{"formula": "2H-copper aluminum dioxide(10-10) surface", "sg": "P63/mmc, no. 194", "case": "7.4 Å slab", "xc": "r2SCAN+D3(BJ)", "ionization energy [eV]": 4.76}
{"formula": "AsCaCu(110) surface", "sg": "I41md, no. 109", "case": "7.2 Å slab", "xc": "GGA-PBEsol", "ionization energy [eV]": 4.04}
{"formula": "RbS2Sb(010) surface", "sg": "P-1, no. 2", "case": "9.2 Å slab", "xc": "HSE", "ionization energy [eV]": 5.43}
{"formula": "AlMn2O6", "case": "(10-10) thin film, film thickness ~8 Å, plane indexed on the ordered lattice, Cr replacing the outermost Mn atoms", "xc": "GGA-PBEsol", "ionization energy [eV]": 7.32}